Calculated properties

CaGaF$_5$ (C2/c, no. 15) | r2SCAN meta-GGA | electron density-of-states effective mass 0.60 m₀ | effective DOS N$_c$ (T = 300 K) 1.2e+19 cm⁻³ | E$_{CB2}$ − E$_{CB1}$ 2.72 eV | valence-band hole effective mass 8.4 m₀ | m$_{dh}$* 7.9 m₀ | N$_V$ (300 K) 5.6e+20 cm⁻³
Fe$_2$GeS$_4$ (Pnma, no. 62) | r2SCAN meta-GGA | m*$_h$,b 4.3 m₀ | m$_h$* along c 8.2 m₀ | hole effective mass along [100] 12 m₀